Computed values

a 4-layer stack of BN in Ab Ca Bc Cb stacking, sites lettered from the bottom, anions in capitals | r²SCAN+rVV10 | in-plane lattice parameter a constrained to the monolayer value: 2.498 Å
gaseous AlBr2I⁻, doublet, anion of: dibromoiodoaluminium | ωB97X-D3(BJ) | harmonic vibrational frequency of mode 1 of 6 (ascending order): 66 cm^-1 | harmonic vibrational frequency of mode 2 of 6 (ascending order): 72 cm^-1 | harmonic vibrational frequency of mode 3 of 6 (ascending order): 113 cm^-1 | harmonic vibrational frequency of mode 4 of 6 (ascending order): 281 cm^-1 | harmonic vibrational frequency of mode 5 of 6 (ascending order): 352 cm^-1 | harmonic vibrational frequency of mode 6 of 6 (ascending order): 376 cm^-1
AlMe3 adsorbed on fluorinated wurtzite ZnO(0001), with 5.6 bridging F per nm², undissociated, 0.92 molecules/nm² | HSE06-D3//r²SCAN+rVV10 (remark: not checked against measurements; the slab has an unscreened polarization field; counts from the monomer, though the vapour can be largely dimers; at best metastable, as a reacted form is lower in r2SCAN+rVV10; a bond of the surface opens) | E$_{ads}$ (negative for stable adsorption): -1.95 eV
single Zn atom on freestanding monolayer 1H-WS$_2$ with an O_S substitutional defect in the upper face, at the saddle point for penetration through the sheet | r²SCAN+rVV10 | minimum Zn–W distance: 2.46 Å | sheet distortion energy (E$_{dist}$): 7.22 eV
the gas-phase reaction Cr(CO)5(NMe3) → Cr(CO)4(NMe3) + CO | a collision-limit estimate on ωB97M(2)//PBE0-D3(BJ) (remark: not checked against measurements) | log10 k$_∞$ (s⁻¹), upper bound, 200 °C: 2.8 | log10 k$_∞$ (s⁻¹), upper bound, 300 °C: 5.7 | log10 k$_∞$ (s⁻¹), upper bound, 400 °C: 7.7
reduced-density amorphous InGaZnO$_4$ (ρ = 5.53 g cm⁻³), O atom (bonded to 1 Ga and 2 Zn; 2.93 Å from the defect) at interstitial H (charge -1; as H on metal; nearest metals Zn at 1.7 Å, In at 1.9 Å, Ga at 3.1 Å, Ga at 3.4 Å and Zn at 3.4 Å) | r2SCAN meta-GGA (remark: such values missed their lab check; a learned potential made the glass; usually not the lowest form at this charge) | electric quadrupole coupling constant C_Q of the O-17 nucleus: 4.48 MHz | EFG asymmetry parameter η: 0.24
bare Ru(0001), bis(ethylcyclopentadienyl)ruthenium adsorbed on a full inhibitor layer of 1,2,4-triazole (bound by triazole → C2H3N3*; 3.8 per nm²), 1.57 nm² cell, gas at 10 Pa | transition-state theory on rev-vdW-DF2//r²SCAN+rVV10 (remark: not checked against measurements; with estimated vibrations) | common logarithm of the fraction of sites occupied by the intact molecule at equilibrium at 250 °C, disregarding reactions: -8.4
amorphous Ga-Zn-O with Ga:Zn = 1:1, O atom (bonded to 1 Ga and 3 Zn; 2.60 Å from the defect) at an O vacancy holding one H (charge -1; as H on metal; the missing O was bonded to 3 Ga; nearest metals Ga at 1.8 Å, Ga at 1.9 Å, Ga at 2.3 Å, Zn at 3.1 Å and Zn at 3.2 Å) | LAK on r²SCAN geometries (remark: such values missed their lab check; a learned potential made the glass; metals trap two of the electrons, and in HSE06 such forms are almost never as stable as charge +1) | electric quadrupole coupling constant C_Q of the O-17 nucleus: 2.66 MHz
monoclinic (P21/c) ZrO2 with Gd on 6.25% of the cation sites and compensating vacancies on 1.56% of the O sites, clamped to the polar phase's (001) plane at +1% biaxial strain, in its own lowest orientation, one quasi-random Zr30Gd2O63 cell | r2SCAN meta-GGA (remark: not checked against measurements) | ΔE vs. polar Pca21 film: -35.0 meV per formula unit
N(CH$_3$)$_2$ transfer from adsorbed AlH(N(CH$_3$)$_2$) to the Al-terminated Al$_3$Ta(110) surface (leaving adsorbed AlH) | harmonic transition-state theory on r²SCAN+rVV10//rev-vdW-DF2 (remark: the same calculation in rev-vdW-DF2 missed its lab check on barriers) | 200 °C forward rate constant, log10(k/s⁻¹): 1.8 | 300 °C forward rate constant, log10(k/s⁻¹): 3.7 | 400 °C forward rate constant, log10(k/s⁻¹): 5.1 | log10 of the reverse rate constant in s⁻¹ at 300 °C, per site at unit coverages: 9.6
amorphous oxide with a metal composition of In:Ga:Zn = 1:1:2, O atom (bonded to 1 In, 2 Ga and 1 Zn; 2.70 Å from the defect) at interstitial H (charge -1; as H on metal; nearest metals Ga at 1.6 Å, Zn at 2.1 Å, Ga at 2.6 Å, Zn at 2.7 Å and Ga at 3.1 Å) | r2SCAN meta-GGA (remark: not checked against measurements; a learned potential made the glass; usually not the lowest form at this charge; without the cell's charged background, about 0.2 eV higher per unit of positive charge; with the core hole its sign may differ) | O 1s BE shift (initial state only) vs. mean O BE of the defect-free film: 0.49 eV | ΔE$_B$(O 1s, initial state) with respect to the same site in the defect-free cell: -0.10 eV
Au ad-cluster of 5 atoms on Al(111), energetically best arrangement flat on the substrate | r²SCAN+rVV10 | shortest Au-Au distance in the cluster: 2.82 Å | shortest distance to a surface Al atom: 2.49 Å | total Hirshfeld spin moment of the cluster: 0.0 μB | cluster adhesion energy referenced to the unrelaxed gas-phase cluster in its supported shape (positive means bound): 10.85 eV
an isolated pair of neutral B and V atoms, lowest electronic state found, relative to the separate atoms | scalar-relativistic PBE0 (remark: not checked against measurements) | potential energy of interaction with the atoms 0.1 Å apart: 8466.8 eV | potential energy of interaction with the atoms 0.125 Å apart: 5946.1 eV | potential energy of interaction with the atoms 0.15 Å apart: 4386.4 eV | potential energy of interaction with the atoms 0.2 Å apart: 2587.6 eV | potential energy of interaction with the atoms 0.25 Å apart: 1622.1 eV | potential energy of interaction with the atoms 0.3 Å apart: 1066.3 eV
layered hexagonal (held flat) GaN with Gd on 8.33% of the cation sites, clamped to the wurtzite phase's (0001) plane at +1% biaxial strain, one quasi-random Ga44Gd4N48 cell | r²SCAN+rVV10 (remark: not checked against measurements) | total energy difference with respect to the wurtzite-phase film: 467.6 meV per formula unit
Au_4/α-cristobalite SiO$_2$(101) with 4.9 single Si–OH groups per nm², energetically best arrangement flat on the substrate | r²SCAN+rVV10 | shortest Au-Au distance in the cluster: 2.53 Å | shortest distance to a surface H atom: 2.20 Å | net atomic charge summed over the cluster, Bader method: -0.02 e | total Hirshfeld spin moment of the cluster: 0.0 μB | cluster adhesion energy referenced to the unrelaxed gas-phase cluster in its supported shape (positive means bound): 1.78 eV
the gas-phase reaction Ru(C6H6)(tmm) → Ru(tmm) + C6H6, tmm: trimethylenemethane | PBE0-D3(BJ) (remark: not checked against measurements) | reaction enthalpy at 298 K: 283.6 kJ mol⁻¹ | Δ$_r$S(298 K, 1 bar): 175 J/(mol K)
CoSi (P213), free-standing 2.41 nm thick (100) film, 44 atomic layers, both faces Co/Si-terminated and cut 0.87 Å above the next Co/Si layer, 300 K, current along the more conductive in-plane <100> axis | PBEsol + non-self-consistent spin-orbit coupling on rescaled r²SCAN geometries (remark: not checked against measurements; functionals differ widely on its moments) | ballistic conductance per width G/W at -0.2 eV relative to the Fermi level: 7.81 G₀/nm | ballistic conductance per width G/W at -0.1 eV relative to the Fermi level: 5.36 G₀/nm | ballistic conductance per width G/W at +0.1 eV relative to the Fermi level: 5.70 G₀/nm | ballistic conductance per width G/W at +0.2 eV relative to the Fermi level: 5.99 G₀/nm
all-amorphous HfO$_2$-on-InGaZn$_4$O$_7$ stack, O atom (bonded to 2 Zn at 2.02 to 2.12 Å, 1 Hf at 2.10 Å and 1 In at 2.34 Å; 2.7 Å from the defect's centre; 1.0 Å into the amorphous InGaZn4O7 from the interface) at an O vacancy with added F (charge +1; 0.3 Å into the amorphous InGaZn4O7 from the interface) in a stack | HSE06 hybrid DFT (remark: one small model of the interface) | ground-state O partial charge from intrinsic atomic orbitals: -1.07 e
conversion of adsorbed CCHCHCCCH$_2$CC and adsorbed oxygen into adsorbed CCHCHCCCHCC and adsorbed OH on Ir(211) | RPBE//rev-vdW-DF2 (remark: not checked against measurements) | energy change of the surface reaction, each species adsorbed on its own: 0.51 eV
(2×1) reconstruction of clean Ge(001), band of the antisymmetric Si-H stretch of SiH3 bonded to Si (one mode per cell) at the reacting site after the step Si2H6(g) → Si2H5* + H* (at neighbouring atoms of two dimers in one row (bare Ge and bare Ge)), cell area 2.6 nm² | r²SCAN+rVV10 (remark: not checked against measurements; this method's intensities are noisy on Si and Ge, and weak ones by twofold or more; the product may have lower forms) | infrared band strength per cell for out-of-plane polarisation: 54 km/mol
polar orthorhombic (Pca21) ZrO2 with Sn on 6.25% of the cation sites and uncompensated vacancies on 1.56% of the O sites, stress-free, one quasi-random Zr30Sn2O63 cell, uniform polarization reversal through the tetragonal structure | r²SCAN+rVV10 | average anion displacement relative to the cations: 0.514 Å | path-averaged effective charge of an anion: -2.00 e
(0001)-oriented β-Si$_3$N$_4$ with 6.0 NH$_2$ and 6.0 NH surface species per nm², band of the antisymmetric N-H stretch of hydrogen-bonded NH2 bonded to Si (one mode per cell) at the reacting site after the step Mo(CO)6 → Mo(CO)5* + CO, cell area 1.5 nm² | r²SCAN+rVV10 (remark: such values missed their lab check in r2SCAN+rVV10; the product may have lower forms) | harmonic vibrational frequency: 3611 cm^-1 | harmonic frequency ω of the deuterated analog (D for H): 2659 cm^-1
wurtzite CdSe (P63mc), Cr on Cd's site | HSE06 hybrid DFT (remark: this method missed its lab check on levels) | zero-phonon line energy E$_{ZPL}$ for capture of an electron by the defect with charge +1: 1.18 eV | d$_{FC}$ (electron capture, initial charge state +1): 0.37 eV | mean phonon energy ħω for electron capture at q = +1: 22 meV | HR factor S, lower limit (e⁻ capture, charge state +1): 16.7 | classical barrier height E$_b$ for radiationless electron capture at defect charge +1: 0.45 eV | peak photon energy emitted if electron capture by the +1 charge state is radiative: 0.81 eV
gas-phase reaction CoCp(CO)(PF3) → CoCp(PF3) + CO | a collision-limit estimate on ωB97M(2)//PBE0-D3(BJ) (remark: not checked against measurements; far from the other functionals) | log10 k$_∞$ (s⁻¹), upper bound, 200 °C: -15.7 | log10 k$_∞$ (s⁻¹), upper bound, 300 °C: -9.7 | log10 k$_∞$ (s⁻¹), upper bound, 400 °C: -5.5
H$_2$S adsorbed at the bare (110) facet of GaAs, undissociated, 0.74 molecules/nm² | RPA@PBEsol//r²SCAN+rVV10 (remark: this method missed its lab check) | E$_{ads}$ (negative for stable adsorption): -0.64 eV
hexagonal La$_2$O$_3$, hydrogen interstitial neighboring a native oxygen interstitial, charge 0, spin 1/2, about Cs symmetry, nucleus: La with 7 O at 2.30 to 3.00 Å and 1 H at 2.70 Å, 2.54 Å from the atom with the most spin, mean of 2 alike | r²SCAN on HSE06 geometries (remark: this charge is never the stable one) | Voronoi atomic spin population ρ: -0.008 electrons
OH-terminated amorphous Ta$_2$O$_5$ (4.7 OH nm⁻²), MoO2Cl2 adsorbed on a full inhibitor layer of trimethoxy(propyl)silane (bound by Si(nPr)(OMe)3 + H* → SiC5H13O2* + CH4O; 1.6 per nm²), 1.27 nm² supercell | optB88-vdW//r²SCAN+rVV10 (remark: not checked against measurements; one patch of a glass that a learned potential made; the slab has a lower form) | molecular ΔE$_{ads}$ (negative for binding): -0.98 eV
[VOCl(H$_2$O)$_4$]+ + Cl- = [VOCl$_2$(H$_2$O)$_3$] + H$_2$O (aqueous) | r²SCAN-D4/SMD//B3LYP-D4 with 12 explicit outer waters (remark: the same calculation in ωB97M-V/SMD missed its lab check; the method's mean absolute error on like measurements is 1.9 log units) | log10 of the association constant at 25 °C: -2.4
Bi$_5$MgLa$_3$ (P6$_3$/mcm, #193), crystal structure from r2SCAN | HSE06 hybrid DFT (remark: without dispersion, so weakly bound layers or chains may lie too far apart) | a-axis ρ₀λ figure of merit in the constant-mean-free-path approximation: 37.3 ×10⁻¹⁶ Ω m² | resistivity–mean free path product for transport along c, constant-λ approximation: 22.8 ×10⁻¹⁶ Ω m² | resistivity scaling figure of merit ρλ (constant-λ approximation, from orientation-averaged σ): 30.7 ×10⁻¹⁶ Ω m²
reaction TaI5(g) + 2 SiCl4(g) + 13/2 H2(g) → TaSi2(s) + 8 HCl(g) + 5 HI(g) | ωB97M(2) with measured sublimation enthalpies and rev-vdW-DF2's formation energy of the solid (remark: the same calculation in ωB97M-V missed its lab check) | ΔH$_r$ at 298 K: 7.81 eV
the gas-phase dissociative electron attachment e⁻ + HfFCl → HfCl + F⁻ | ωB97M-V//ωB97X-D3(BJ) (remark: not checked against measurements) | thermochemical threshold E$_{th}$(0 K): 3.48 eV
gaseous HOCl, name: hypochlorous acid | ωB97M-V//ωB97X-D3(BJ) (remark: not checked against measurements) | vertical ionisation energy (VIE): 11.18 eV | adiabatic ionization energy (AIE): 10.96 eV | adiabatic electron affinity (anion is a weakly bound complex of fragments): 1.97 eV | anion VDE (anion is a weakly bound complex of fragments): 4.46 eV